tetragonal Pb4Bi2O (I4/mmm)
functional: MACE-MPA-0 (machine-learned potential)
remark: without LO-TO splitting
highest zone-center phonon: 82 cm⁻¹

tetragonal TiVGe (I4/mmm)
functional: HSEsol
remark: without LO-TO splitting
highest zone-center phonon: 338 cm⁻¹

rhombohedral MgSnAsSb (R3m)
functional: PET-OMat-S (machine-learned potential)
remark: without LO-TO splitting
highest zone-center phonon: 282 cm⁻¹

orthorhombic CaScZn4 (Pmmm), +1% (001) biaxial strain
functional: r2SCAN meta-GGA
remark: without LO-TO splitting
highest zone-center phonon: 226 cm⁻¹